formula & symmetry & system & theory & remark & energy of formation [eV] \\
\hline
Sc6IrAg5 & Immm & neutral Ag-on-Sc antisite (next to 7 Ag, 1 Ir and 6 Sc), 24-atom cell, from the pure elements & HSE06 & doubtful: it includes the strain energy of another functional's geometry & 0.80 \\
Ni8Co4Y & C2/m & Co_Ni× (10-fold site), 26-atom supercell, elemental reference states & MS-B86bl & doubtful: it includes the strain energy of another functional's geometry & 0.04 \\
vacancy-ordered double perovskite cesium hexachlorozirconate & - & Zr_i×, 36-atom supercell, elemental reference states & r2SCAN & - & 2.30 \\
Sn2Zn2La3 & Immm & V_Sn×, 35-atom supercell, elemental reference states & HSE06 & doubtful: it includes the strain energy of another functional's geometry & 3.25 \\
ZnHgTe2 & Pna21 & V_Te× (site 1 of 2), 32-atom supercell, elemental reference states & LDA & doubtful: it includes the strain energy of another functional's geometry & 2.86 \\
GaZn2Ir4Mg & P4/mmm & Ga_Zn× (site 2 of 2), 32-atom supercell, elemental reference states & r2SCAN+SOC & doubtful: it includes the strain energy of another functional's geometry & -0.95 \\
In5PdY3 & P31m & V_In× (12-fold site), 27-atom supercell, elemental reference states & mBEEF & doubtful: it includes the strain energy of another functional's geometry & 1.78 \\
CuI2O6 & P21/m & Cu_i×, 36-atom supercell, elemental reference states & r2SCAN+D3(BJ) & - & 0.90 \\
TaYN2O & Pmc21 & V_O×, 40-atom supercell, elemental reference states & PBEsol & - & 5.14 \\
Ti2NbSi2C5 & P3m1 & V_C× (next to 3 Nb and 1 Si), 30-atom supercell, elemental reference states & SG4 & doubtful: it includes the strain energy of another functional's geometry & 0.70 \\
Fe2YBSi & I4mm & V_B×, 25-atom supercell, elemental reference states & HSE06 & doubtful: it includes the strain energy of another functional's geometry & 1.52 \\
Ti2Pt2Cu2InAl & P-4m2 & neutral Cu vacancy, 32-atom cell, from the pure elements & LDA & doubtful: it includes the strain energy of another functional's geometry & 0.32 \\
ZrSnS2Se2 & Cm & neutral S-on-Sn antisite, 24-atom cell, from the pure elements & r2SCAN & - & 2.65 \\
alpha-niobium dioxide & - & V_Nb× (site 1 of 2), supercell size: 48 atoms, chemical potential limit: Nb-rich & HSE06 & doubtful: it includes the strain energy of another functional's geometry & 3.75 \\
ZnRh2Mg2 & P4/mbm & Mg_i×, 40-atom supercell, elemental reference states & r2SCAN & - & -0.20 \\
WTa4C2N3 & Cm & C_N× (site 1 of 3), 30-atom supercell, elemental reference states & PET-OMAD-S (machine-learned potential) & - & 2.07 \\
TaW3S2Se6 & Pmm2 & neutral W-on-S antisite, 24-atom cell, from the pure elements & r2SCAN+rVV10 & - & 5.09 \\
Ti2ZrScP2 & I4mm & V_Ti×, 30-atom supercell, elemental reference states & LDA & doubtful: it includes the strain energy of another functional's geometry & 1.89 \\
Zn4CdMgO6 & Pm & V_O× (site 6 of 6), 24-atom supercell, elemental reference states & HSE06 & - & 3.29 \\
La3Sr3Si4 & C2 & V_Sr× (12-fold site), 30-atom supercell, elemental reference states & PBEsol & - & 1.68 \\
YLaBC2 & I4mm & V_La×, 25-atom supercell, elemental reference states & HSE06 & doubtful: it includes the strain energy of another functional's geometry & 3.18 \\
Pt9TiHf2 & P4/mmm & V_Hf×, 48-atom supercell, elemental reference states & PBEsol & doubtful & 3.88 \\
GaInSe2 & P-6m2 & In_Se× (site 1 of 4), 48-atom supercell, elemental reference states & r2SCAN+rVV10 & - & 2.99 \\
Ni2ZnAl2 & P-3m1 & neutral Al vacancy, 30-atom cell, from the pure elements & SCAN & doubtful: it includes the strain energy of another functional's geometry & 3.45 \\